| compound | symmetry | system | functional | remark | result |
|---|---|---|---|---|---|
| SiH3CH3* → SiH2CH3* + H* on CsCl-type RuSi(110), Ru/Si termination, 3.1 PF3 per nm² precoverage | - | 0.97 nm² of surface per periodic cell | rev-vdW-DF2 | not checked against measurements; it may split as it lands | reaction energy E_rxn, non-interacting separate adsorbates -0.15 eV |
| hafnium oxide (HfO2) | Pca2_1, orthorhombic | nearest-neighbor Ta_{Hf}–Al_{Hf} pair, charge +1, spin 1/2, about C1 symmetry, nucleus: Hf with 7 O at 2.01 to 2.33 Å, 2.33 Å from the atom with the most spin | HSE06 | the electron may be partly the host's own; the isotropic part lacks core polarization | Hf-177 isotropic HFCC -8.48 MHz; ¹⁷⁷Hf dipolar HFC A_dip (A∥ = A_iso + 2A_dip) -0.17 MHz |
| IrAl | Pm-3m | free-standing 2.44 nm diameter [100] nanowire, 104 atoms per repeat, as Al52Ir52, 300 K, current along the wire | r2SCAN | not checked against measurements | ballistic conductance Gb 30.3 G₀; G_ballistic/A 0.504 ×10¹⁵ S/m²; ballistic conductance per unit area relative to bulk 1.56; relative conductivity σ/σ_bulk (constant-τ approximation, same τ for both) 1.24 |
| Mo | Im-3m | W-O pair (W on Mo's site and interstitial O), 108-site supercell, 3.79 Å apart, sharing 1 host neighbour, O beside 4 Mo | PBEsol on rescaled r²SCAN geometries | not checked against measurements | binding energy (positive for attraction) -0.010 eV |
| wurtzite GaN | P63mc | Li on Ga's site next to Si on Ga's site, charge 0, Cs symmetry, local vibrational mode: the 5th highest of 11, mostly of atoms other than the defect's Si and Li, in a phonon gap | r2SCAN | - | fraction of the mode's kinetic energy on one N atom 1.73 Å from the defect Si atom 0.42; fractional contribution to the mode's kinetic energy from the largest contributor of 3 nitrogen atoms 1.79 Å from the defect's silicon 0.17; mode kinetic energy fraction on N at 1.97 Å from the defect Li atom (higher value of 2 such neighbors) 0.08; fractional contribution to the mode's kinetic energy from the smaller contributor of 2 nitrogen atoms 1.97 Å from the defect's lithium 0.07; kinetic energy distribution (KED) fraction for the Li atom in the defect 0.05; fraction of the mode's kinetic energy on an N atom 1.79 Å from the defect's Si (2nd largest fraction among 3 such atoms) 0.03 |
| amorphous In-Ga-O with In:Ga = 1:2 | - | O atom (bonded to 1 In and 2 Ga; 3.60 Å from the defect) at interstitial H (charge -1; as H on metal; nearest metals Ga at 1.6 Å, Ga at 1.8 Å, Ga at 2.9 Å, Ga at 3.1 Å and In at 3.2 Å) | LAK on r²SCAN geometries | such values missed their lab check; a learned potential made the glass; usually not the lowest form at this charge; includes a lasting rearrangement of the glass | ¹⁷O quadrupole coupling C_Q (eQV_zz/h) 4.93 MHz |
| reaction Al(MeCp)I2* → AlI2* + (MeCp)* on Al-terminated D023-ZrAl3(110) | - | - | rev-vdW-DF2 | this method missed its lab check | activation barrier relative to the adsorbed reactant 0.17 eV; transition-state level on the energy profile, with the gas-phase reactant as zero -2.33 eV |
| hexagonal lanthanum oxide | - | Co_{La} defect, total magnetic moment 2 μB for q = -2 and 1 μB for q = -3 | HSE06 | it has rearranged away from the named sites | generalized coordinate change ΔQ, charge states -2/-3 3.31 amu^½ Å; maximum atomic displacement between charge states -2 and -3 0.26 Å |
| β-Si3N4(0001) with F and NH coverages of 6.0 and 6.0 nm⁻², respectively | - | etch step (*N)2SiF2 + Cl(g) → (*N)SiClF2 + *N• (Cl• breaking the Si-N back bond, from the Si side; once the site has reacted with 1 HF; the site also has a dative bond to *NH2), simulation cell with a 1.50 nm² cross-section parallel to the surface | rev-vdW-DF2//r²SCAN+rVV10 | r2SCAN+rVV10 missed its lab check on barriers; any barrier to the etchant's arrival is left out; other bonds change too; semilocal DFT tends to lower or remove radicals' barriers; the saddle covers only a later part of the step; the saddle covers only part of the step; the saddle may be that of another motion | reverse activation barrier, Ea,rev 0.57 eV |
| Ce_Zn-doped MgZnO2 (Pmc2_1, 3.12% of Zn sites, 6.6×10^20 cm^-3) | - | ordered alloy, neutral dopants in a periodic supercell, undoped r2SCAN lattice parameters, without SOC | TASK on r²SCAN geometries | not checked against measurements | mean energy of the third-lowest majority-spin Ce f level in the conduction band (above the valence band edge) 5.07 eV; bottom of the third-lowest majority-spin Ce f level in the conduction band (above the valence band edge) 4.72 eV; top of the third-lowest majority-spin Ce f level in the conduction band (above the valence band edge) 5.55 eV; filling of the third-lowest majority-spin Ce f level in the conduction band 0.0 %; share on Ce of the third-lowest majority-spin Ce f level in the conduction band 88 % |
| one O atom on free-standing graphene with a divacancy whose 4 rim atoms each carry one H | - | - | HSE06-D3(BJ) on r²SCAN+rVV10 geometries | r2SCAN+rVV10 missed the one such barrier measured; only between two bound sites, not for getting free; a lower state that displaces an atom of the sheet isn't counted; partly strain, at r2SCAN+rVV10's lattice constant | barrier to pass through the sheet from its deepest site 1.51 eV |
| the reaction Rh(acac)3* → Rh(acac)2* + acac* on Rh(111) precovered with 3.2 C2H5 per nm² | - | 1.57 nm² cell, acac: acetylacetonate | harmonic transition-state theory on RPBE//rev-vdW-DF2 | any barrier to entering the layer is left out; DFT didn't follow the whole path; may be too fast, as any rise to the separated fragments isn't counted | log10 of the reactive sticking coefficient at 300 °C, neglecting site blocking by the layer -54.9 |
| atomic H on MeCp/Ir(211) (2.2 MeCp per nm²) | - | 1.82 nm² of surface per periodic cell | rev-vdW-DF2 | - | shortest H–Ir bond length between adsorbate and surface 1.61 Å |
| amorphous In-Ga-O with In:Ga = 2:1 | - | O atom (neighbours Ga at 1.90 Å (which has 5 O), In at 2.10 Å (4 O), In at 2.25 Å (6 O); 2.46 Å from the defect) at an O vacancy with one H 4.1 Å away (charge -1; as H on metal; the missing O was bonded to 1 In and 2 Ga; the metals nearest to the vacant site are In at 1.6 Å, In at 1.6 Å, In at 2.9 Å, In at 3.2 Å and Ga at 3.5 Å) | r2SCAN | such values missed their lab check; a learned potential made the glass; metals trap two of the electrons, and in HSE06 such forms are almost never as stable as charge +1 | ¹⁷O quadrupole coupling C_Q (eQV_zz/h) 4.04 MHz; EFG tensor asymmetry 0.63 |
| AlSb | F-43m | Au on Al's site | HSE06 | may be too deep | ZPL (e⁻ capture at q = -1) 0.92 eV; relaxation energy for electron capture in charge state -1 0.13 eV; avg. phonon energy (e⁻ capture at q = -1) 32 meV; lower-bound estimate of the Huang–Rhys parameter S for electron trapping in charge state -1 4.1; classical electron capture barrier for charge state -1 1.18 eV; emission peak energy for radiative electron capture in charge state -1 0.79 eV |
| Si(100)-(2×1), with one F on each dimer atom | - | one impact of a neutral 75 eV Ar atom, incident along the normal, aimed at a point 0.1 Å from the highest atom, which is F, on a line that passes 0.11 Å from F 1.5 Å above the top and 0.60 Å from Si at the top, slab at 0 K, at the moment of the greatest force on the projectile | RPBE on r²SCAN geometries | not checked against measurements; one trajectory, not a mean | potential energy relative to the slab at rest and the projectile at infinity 31.63 eV |